First-principles data

Th₂IrCl₂ [No. 164], compare: mixture by BEEF-vdW → DFT formation energy E_form (BEEF-vdW) -1.614 eV per atom, BEEF-vdW ensemble spread in E_form 0.208 eV per atom, ensemble spread of the energy of decomposition into competing phases 41 meV per atom, ensemble probability of stability against decomposition into its competing phases 71 %
NaCaAl₄ [No. 216], compare: mixture by BEEF-vdW → DFT formation energy E_form (BEEF-vdW) -0.111 eV per atom, BEEF-vdW ensemble spread in E_form 0.123 eV per atom, ensemble spread of the energy of decomposition into competing phases 78 meV per atom, ensemble probability of stability against decomposition into its competing phases 25 %
La₄CNTeCl₃ [No. 160], compare: mixture by BEEF-vdW → DFT formation energy E_form (BEEF-vdW) -1.489 eV per atom, BEEF-vdW ensemble spread in E_form 0.157 eV per atom, ensemble spread of the energy of decomposition into competing phases 28 meV per atom, ensemble probability of stability against decomposition into its competing phases 0.0 %
Dy₂RhAg [No. 225], compare: mixture by BEEF-vdW → DFT formation energy E_form (BEEF-vdW) -0.589 eV per atom, BEEF-vdW ensemble spread in E_form 0.110 eV per atom, ensemble spread of the energy of decomposition into competing phases 8 meV per atom, ensemble probability of stability against decomposition into its competing phases 0.0 %
Nb2CuC [P63/mmc], compare: mixture by BEEF-vdW → DFT formation energy E_form (BEEF-vdW) -0.207 eV per atom, BEEF-vdW ensemble spread in E_form 0.118 eV per atom, ensemble spread of the energy of decomposition into competing phases 23 meV per atom, ensemble probability of stability against decomposition into its competing phases 0.0 %
Cu₂ZnB₂S₅ [No. 1], compare: mixture by BEEF-vdW → DFT formation energy E_form (BEEF-vdW) -0.401 eV per atom, BEEF-vdW ensemble spread in E_form 0.097 eV per atom, ensemble spread of the energy of decomposition into competing phases 5 meV per atom, ensemble probability of stability against decomposition into its competing phases 0.0 %
CrV2O7 [P-1], compare: mixture by BEEF-vdW (remark: relaxed again into space group R-3) → DFT formation energy E_form (BEEF-vdW) -2.171 eV per atom, BEEF-vdW ensemble spread in E_form 0.230 eV per atom, ensemble spread of the energy of decomposition into competing phases 17 meV per atom, ensemble probability of stability against decomposition into its competing phases 11 %
LiAlH₄ [No. 14], compare: mixture by BEEF-vdW → DFT formation energy E_form (BEEF-vdW) -0.164 eV per atom, BEEF-vdW ensemble spread in E_form 0.160 eV per atom, reaction energy for formation from competing phases with the BEEF-vdW functional -6 meV per atom, ensemble spread of the energy of decomposition into competing phases 4 meV per atom, ensemble probability of stability against decomposition into its competing phases 92 % [observed: LiAlH4 (monoclinic, P21/c): formation enthalpy = -117 kJ/mol (298.15 K)]
BaSiO₂Cl₂ [No. 194], compare: mixture by BEEF-vdW (remark: relaxed again to a c axis 7% longer than its try's) → DFT formation energy E_form (BEEF-vdW) -2.756 eV per atom, BEEF-vdW ensemble spread in E_form 0.204 eV per atom, ensemble spread of the energy of decomposition into competing phases 15 meV per atom, ensemble probability of stability against decomposition into its competing phases 1 %
MoPt₃ [No. 59], compare: mixture by BEEF-vdW → DFT formation energy E_form (BEEF-vdW) -0.257 eV per atom, BEEF-vdW ensemble spread in E_form 0.088 eV per atom, ensemble spread of the energy of decomposition into competing phases 6 meV per atom, ensemble probability of stability against decomposition into its competing phases 0.0 %
Be₁₀Al₂C₅N₂ [No. 160], compare: mixture by BEEF-vdW → DFT formation energy E_form (BEEF-vdW) -0.417 eV per atom, BEEF-vdW ensemble spread in E_form 0.214 eV per atom, ensemble spread of the energy of decomposition into competing phases 9 meV per atom, ensemble probability of stability against decomposition into its competing phases 0.0 %
NaSeO₃ [No. 11], compare: mixture by BEEF-vdW (remark: relaxed again to a volume 8% larger than its try's) → DFT formation energy E_form (BEEF-vdW) -1.119 eV per atom, BEEF-vdW ensemble spread in E_form 0.117 eV per atom, ensemble spread of the energy of decomposition into competing phases 14 meV per atom, ensemble probability of stability against decomposition into its competing phases 0.0 %
LiBe₅H₁₁ [No. 20], compare: mixture by BEEF-vdW → DFT formation energy E_form (BEEF-vdW) -0.090 eV per atom, BEEF-vdW ensemble spread in E_form 0.167 eV per atom, ensemble spread of the energy of decomposition into competing phases 3 meV per atom, ensemble probability of stability against decomposition into its competing phases 0.0 %
Ba2Nb3O9 [P4/mmm], compare: mixture by BEEF-vdW → DFT formation energy E_form (BEEF-vdW) -2.850 eV per atom, BEEF-vdW ensemble spread in E_form 0.286 eV per atom, ensemble spread of the energy of decomposition into competing phases 9 meV per atom, ensemble probability of stability against decomposition into its competing phases 0.0 %
LiLaSiO₄ [No. 82], compare: mixture by BEEF-vdW → DFT formation energy E_form (BEEF-vdW) -2.983 eV per atom, BEEF-vdW ensemble spread in E_form 0.255 eV per atom, ensemble spread of the energy of decomposition into competing phases 13 meV per atom, ensemble probability of stability against decomposition into its competing phases 0.0 %